Within r2SCAN+rVV10, CsK3ZnSb2 (cesium potassium zinc antimonide) (space group P63/mmc) is found to have a field gradient Vzz (Cs) of 0.62 ×10²¹ V/m², a field gradient's asymmetry (Cs) of 0.00, a quadrupole coupling size (Cs) of 0.051 MHz, a highest NQR line (Cs) of 0.011 MHz, a field gradient Vzz (Zn) of -15.1 ×10²¹ V/m² and a field gradient's asymmetry (Zn) of 0.00.

Within r2SCAN+rVV10, Ba6PS2I3 (space group C2/m) is found to have a field gradient Vzz (P) of 0.89 ×10²¹ V/m², a field gradient's asymmetry (P) of 0.04, a field gradient Vzz (S) of 0.69 ×10²¹ V/m², a field gradient's asymmetry (S) of 0.07, a quadrupole coupling size (S) of 1.16 MHz and a highest NQR line (S) of 0.581 MHz.

Within r2SCAN+rVV10, Ra3ThSe7 (space group Imm2) is found to have a field gradient Vzz (Th) of -10.2 ×10²¹ V/m², a field gradient's asymmetry (Th) of 0.29, a quadrupole coupling size (Th) of 770 MHz and a highest NQR line (Th) of 227 MHz.

Within r2SCAN, Ca3Rh4Al12 intermetallic (space group P63/mmc) is found to have a field gradient Vzz (Ca) of 3.08 ×10²¹ V/m², a field gradient's asymmetry (Ca) of 0.32, a quadrupole coupling size (Ca) of 3.04 MHz and a highest NQR line (Ca) of 0.645 MHz.

SrCeN2 (strontium cerium nitride) (space group R-3m) was studied in r2SCAN, where its field gradient Vzz (Sr) equals -6.22 ×10²¹ V/m², its field gradient's asymmetry (Sr) equals 0.00, its quadrupole coupling size (Sr) equals 45.8 MHz, its highest NQR line (Sr) equals 7.64 MHz, its field gradient Vzz (Ce) equals 17.2 ×10²¹ V/m² and its field gradient's asymmetry (Ce) equals 0.00.

Mg4PdAu5 intermetallic (space group P4/mmm) was studied in r2SCAN, where its field gradient Vzz (Pd) equals 3.59 ×10²¹ V/m², its field gradient's asymmetry (Pd) equals 0.00, its quadrupole coupling size (Pd) equals 57.2 MHz and its highest NQR line (Pd) equals 17.2 MHz.

Li2LaAlH8 (space group P-1) was studied in r2SCAN, where its field gradient Vzz (Li) equals -0.146 ×10²¹ V/m², its field gradient's asymmetry (Li) equals 0.75, its quadrupole coupling size (Li) equals 0.141 MHz, its highest NQR line (Li) equals 0.077 MHz, its field gradient Vzz (La) equals -8.89 ×10²¹ V/m² and its field gradient's asymmetry (La) equals 0.96.

YRuGe (yttrium ruthenium germanide) (space group Pnma) was studied in r2SCAN, where its field gradient Vzz (Ge) equals 5.64 ×10²¹ V/m², its field gradient's asymmetry (Ge) equals 0.13, its quadrupole coupling size (Ge) equals 26.7 MHz and its highest NQR line (Ge) equals 4.45 MHz.